Simulation summary

SrY2CrN4 [Cmcm]
functional: DFT-r2SCAN
calculated band gap: 0.00 eV